amorphous multicomponent oxide with In, Ga and Zn cations in a mole ratio of 10:1:1, O atom (bonded to 3 In at 2.06 to 2.15 Å), defect-free quenched configuration #1 / HSE06 on r²SCAN geometries (remark: such values missed their lab check; a learned potential made the glass) / nuclear quadrupole coupling constant C_Q of ¹⁷O: 2.85 MHz
thermal ALD of NiSi2 on Si-terminated NiSi2(111) from Ni(iPr-dad)2, then SiH3CH3, doses: 10 Pa for 2 s then 100 Pa for 10 s, with 5 s purges, iPr-dad: 1,4-diisopropyl-1,4-diazabutadiene / a mean-field microkinetic model on RPBE//rev-vdW-DF2 (worse than guessing on published processes) (remark: this model missed its lab check; growth from the precursor alone may be false; the model has no sink for the precursor's carbon, so any that stays limits growth; saturation is unsure, as dense layers rebuild the surface; no growth of NiSi2; that may be false, as this functional puts deposition too far uphill) / net growth per cycle (GPC) of Ni at 400 °C: 0.00 atoms/nm² / net growth per cycle (GPC) of Si at 400 °C: 0.00 atoms/nm²
GaMe3 adsorbed on a free monolayer of WSe2, molecularly adsorbed at 0.66 per nm² / r²SCAN+rVV10 / shortest nonbonded Ga···Se distance between adsorbate Ga and surface Se: 3.12 Å
bilayer of WSSe (S-W-Se from the bottom) on WSSe (Se-W-S from the bottom) in AbA BaB stacking, stacking sequence read from the bottom up, capital letters denote anions / LDA (remark: not checked against measurements) / theoretical band gap: 1.0 eV
C (Fd3̄m), diffusion of the As_{C}-v_{C} complex, path: the lowest for long-range travel, charge -1 / r²SCAN (remark: depends on the cell's size; a rival form or path lies close; this method missed its lab check) / lowest eigenvalue of the saddle-point elastic dipole tensor relative to the orientation-averaged ground state (positive for lattice expansion): -29.9 eV / second-largest eigenvalue of the migration dipole tensor P_sad − ⟨P_gs⟩, ground state averaged over its orientations, positive sign for dilation: 24.0 eV / maximum eigenvalue of the elastic dipole difference P_saddle − ⟨P_gs⟩, with ⟨ ⟩ the average over orientations (positive = expansive): 46.9 eV
bare, unpassivated (1̄11) surface of the monoclinic polymorph of HfO₂, surface Hf atom (bonded to 6 O, and to Cl of the adsorbate; 1.3 Å below the adsorbate-free surface's top heavy atom) beside reacted HCl (split into Cl (on Hf) and H (on O)), surface coverage 0.76 nm⁻² / r²SCAN on r²SCAN+rVV10 geometries (remark: other products may be lower) / Q_Bader of Hf (ground state): 2.62 e / Bader charge on core-ionised Hf, counting the hole's positive charge: 2.74 e
aqueous [SnF4]²⁻, seesaw, singlet / B3LYP-D4/C-PCM with no outer waters / highest harmonic vibrational frequency: 394 cm-1
clean (100) surface of TiN, reaction MoCl5 → MoCl4* + Cl* at a full inhibitor layer of hexanethiol (bound by HexSH → C6H13S* + ½ H2; 5.6 per nm²), A = 1.78 nm² per cell / r²SCAN+rVV10 (remark: not checked against measurements; other bonds change too; the inhibitors move aside, over an unknown barrier) / reaction energy to the adsorbed products, relative to the separated reactants: -0.08 eV
Si dangling bond (backed by three O) with added NH2 near the interface of SiO2 on the polar faces of 4H-SiC, 4.6 Å into a-SiO₂ from interface 1 (a-SiO₂ on Si-face (0001) 4H-SiC) / r²SCAN (remark: one site in one model; the site was built around H, so may be tight; a lower structure may be missing; not checked against measurements) / binding energy with respect to a gas-phase NH₂ radical, positive when bound, with charge q = 0 before and after: 4.88 eV / binding energy (positive if bound) relative to a free NH2 radical (Fermi level at the VBM of 4H-SiC): 3.38 eV / binding energy (positive if bound) relative to a free NH2 radical (Fermi level at mid-gap of 4H-SiC): 4.68 eV / binding energy (positive if bound) relative to a free NH2 radical (Fermi level at the CBM of 4H-SiC): 4.88 eV
a-InGaZnO₄ at a low density of 4.75 g/cm³, O atom (bonded to 2 In and 2 Ga at 1.88 to 2.27 Å), defect-free quenched configuration #3 / r²SCAN with semicore states (remark: such values missed their lab check; a learned potential made the glass) / nuclear quadrupole coupling constant C_Q of ¹⁷O: 2.55 MHz
Al₃Ir (P6₃/mmc), structure optimized with r2SCAN / HSE / Fermi velocity averaged over the Fermi surface: 7.14 ×10⁵ m/s
AlN(0001) with 0.75 ML NH₂ + 0.25 ML NH₃ on the surface Al atoms, reaction Ru(acac)2(CO)2 → Ru(acac)2(CO)* + CO (Ru(acac)2(CO)2 = bis(acetylacetonato)dicarbonylruthenium), in-plane cell area 1.00 nm², pressure of the gas 10 Pa / transition-state theory on r²SCAN+rVV10 (remark: this method missed its lab check on sticking probabilities; crowded by its periodic images; the polar slab has an unscreened field; with estimated vibrations) / log10(net TOF / s⁻¹) at 150 °C, without competing reactions: -21.9 / log10(net TOF / s⁻¹) at 250 °C, without competing reactions: -18.5 / log10(net TOF / s⁻¹) at 350 °C, without competing reactions: -16.2 / log10(net TOF / s⁻¹) at 450 °C, without competing reactions: -14.5